Computed values

[r2SCAN] InGaZnO4 in a low-density amorphous state at 4.75 g/cm³, O atom (bonded to 1 Ga and 2 Zn at 1.80 to 1.89 Å), undefected host, quenched structure no. 8 (remark: such values missed their lab check; a learned potential made the glass): NQCC C_Q for ¹⁷O = 3.64 MHz, η (EFG) = 0.26